- the aqueous cleavage of the Al-Sb bond of AlCl2(H2O)-SbH2 (a cluster model of AlSb) by OH⁻, 3 further explicit waters, etchant at 1 mol/L, hydrolysis: ωB97M-V/SMD//B3LYP-D4 (remark: this method missed its lab check; the change with temperature is unreliable; the metal has fewer neighbors than in many solids, so may react far more easily than its film; the metal may hold too few waters; ωB97M-V's barriers on metals are below measured ones) Gibbs free energy barrier at 80 °C (largest rise from the reactants or any preceding minimum) 21.5 kJ mol⁻¹, log10 of the pseudo-first-order Eyring rate constant per bond in s⁻¹ at 80 °C and 1 mol/L etchant 9.7
- Si(OSiH3)(OH)2–CH3 + NH2O⁻(aq) (Si–C cleavage, low-k SiCOH cluster model), plus 3 explicit H2O, etchant conc. 1 M, proceeding associatively: ωB97M-V/SMD//B3LYP-D4 (remark: this method missed its lab check; the change with temperature is unreliable; B3LYP-D4 and ωB97M-V disagree, so the saddle may be misplaced) Gibbs free energy barrier at 80 °C (largest rise from the reactants or any preceding minimum) 147.0 kJ mol⁻¹, log10 of the pseudo-first-order Eyring rate constant per bond in s⁻¹ at 80 °C and 1 mol/L etchant -8.9
- the aqueous cleavage of the Si-N bond of Si(CH3)2(NH2)-NHSiH3 (a cluster model of SiCN) by H2F3⁻, 3 further explicit waters, etchant at 1 mol/L, associative path: ωB97M-V/SMD//B3LYP-D4 (remark: this method missed its lab check; the change with temperature is unreliable; probably overstates the barrier, as another protonated group would leave first; ωB97M-V's Si-N barriers are far below those from measured etch rates) Gibbs free energy barrier at 80 °C (largest rise from the reactants or any preceding minimum) 43.9 kJ mol⁻¹, log10 of the pseudo-first-order Eyring rate constant per bond in s⁻¹ at 80 °C and 1 mol/L etchant 6.4
- reaction of Si(CH3)3–NHSiH3 (model compound for SiCN) with H3PO4 and the H3O⁺ ion that cleaves the Si–N linkage in water, reactants plus 3 explicit H2O, preformed etchant complex conc. 1 M, direct non-adduct route: ωB97M-V/SMD//B3LYP-D4 (remark: this method missed its lab check; the change with temperature is unreliable; ωB97M-V's Si-N barriers are far below those from measured etch rates) Gibbs free energy barrier at 80 °C (largest rise from the reactants or any preceding minimum) 29.7 kJ mol⁻¹, base-10 logarithm of the per-bond Eyring rate in s⁻¹ at 80 °C and a pre-associated etchant concentration of 1 mol L⁻¹ 8.5, Gibbs free energy barrier at 160 °C (largest rise from the reactants or any preceding minimum) 45.6 kJ mol⁻¹, base-10 logarithm of the per-bond Eyring rate in s⁻¹ at 160 °C and a pre-associated etchant concentration of 1 mol L⁻¹ 7.5
- aqueous CH3C(O)OOH oxidation of Si-C in Si(OH)2F-CH3, a cluster model for low-k organosilicate glass, with 3 extra water molecules treated explicitly, 1 mol L⁻¹ etchant, oxidation via a multistep mechanism: ωB97M-V/SMD//B3LYP-D4 (remark: this method missed its lab check; the change with temperature is unreliable; B3LYP-D4 and ωB97M-V disagree, so the saddle may be misplaced; probably too high, as this functional overestimates saddles with a long O-O bond) Gibbs free energy barrier at 80 °C (largest rise from the reactants or any preceding minimum) 163.8 kJ mol⁻¹, log10 of the pseudo-first-order Eyring rate constant per bond in s⁻¹ at 80 °C and 1 mol/L etchant -11.4
- the aqueous cleavage of the Sc-N bond of ScCl2(H2O)-NHSc(OH)2(H2O) (a cluster model of ScN) by H3PO4, 3 further explicit waters, etchant at 1 mol/L, a path on which the metal first binds the new group: ωB97M-V/SMD//B3LYP-D4 (remark: this method missed its lab check; the change with temperature is unreliable; rough, as its top isn't a saddle; the metal has fewer neighbors than in many solids, so may react far more easily than its film; the metal may hold too few waters; ωB97M-V's barriers on metals are below measured ones; forms with a further bridge, which can be much lower, were left out) Gibbs energy of activation at 80 °C taken as the largest increase from the reactants or any preceding minimum on or off the reaction path 73.1 kJ mol⁻¹, log10 of the pseudo-first-order Eyring rate constant per bond in s⁻¹ at 80 °C and 1 mol/L etchant 2.1, Gibbs energy of activation at 160 °C taken as the largest increase from the reactants or any preceding minimum on or off the reaction path 73.7 kJ mol⁻¹, log10 of the pseudo-first-order Eyring rate constant per bond in s⁻¹ at 160 °C and 1 mol/L etchant 4.1